Calculations on Al vacancy in Al2Ti in Cmmm (with the a axis shorter than b) with r2SCAN (remark: not checked against measurements) yield a migration volume ΔV_m along [001] of 2.2 Å³, an attempt frequency ν* along the c axis (Vineyard) of 6.9 THz and an unstable-mode frequency (magnitude) at the saddle point for diffusion along [001] of 4.7 THz.
Calculations on a vacant Ru site in ruthenium monosilicide in Pm-3m with r2SCAN (remark: not checked against measurements) yield a migration activation volume of 8.0 Å³, an effective attempt frequency ν* from the Vineyard formula of 1100 THz and a magnitude of the imaginary frequency at the saddle point of 5.9 THz.
Calculations on Zr-Si divacancy in zirconium monosilicide in Cmcm with r2SCAN (remark: not checked against measurements; a lower path may exist) yield a migration volume ΔV_m along [010] of 4.6 Å³, a Vineyard prefactor for migration along b of 16 THz and an absolute value of the imaginary vibrational frequency of the transition state for the hop along b of 2.0 THz.
Calculations on interstitial Si in PdSi in Pnma with r2SCAN (remark: not checked against measurements; its lowest form is Si on Pd's site plus Pd interstitial; a lower path may exist) yield a migration volume ΔV_m (∥ a) of 1.0 Å³, a Vineyard prefactor for migration along a of 35 THz and an imaginary mode frequency at the transition state (absolute value), hop along a of 1.4 THz.
With r2SCAN, we obtain for a vacant Lu site in Al2Lu in Fd-3m (remark: not checked against measurements) a migration activation volume of 3.9 Å³, an effective attempt frequency ν* from the Vineyard formula of 1.5 THz and a magnitude of the imaginary frequency at the saddle point of 1.5 THz.
With r2SCAN, we obtain for a native Al interstitial in Ni5Al3 in Cmmm (with lattice parameters ordered a < b) (remark: not checked against measurements; its lowest form is Al on Ni's site plus Ni interstitial; a lower path may exist) a migration volume ΔV_m (∥ a) of 2.2 Å³, a Vineyard prefactor for migration along a of 61 THz and an imaginary mode frequency at the transition state (absolute value), hop along a of 2.3 THz.
Calculations on a native Hf interstitial in dihafnium silicide in I4/mcm with r2SCAN (remark: not checked against measurements; a lower path may exist) yield a ΔV_m for basal-plane hops of 1.4 Å³, a Vineyard prefactor of the jump rate, basal-plane hop of 1.6 THz and an unstable-mode frequency (magnitude) at the saddle point for a jump in the ab plane of 1.1 THz.
With r2SCAN, we obtain for a vacant Rh site in Rh2Si in Pnma (remark: not checked against measurements) a migration volume ΔV_m along [010] of 0.5 Å³, a Vineyard prefactor for migration along b of 12 THz and an absolute value of the imaginary vibrational frequency of the transition state for the hop along b of 2.2 THz.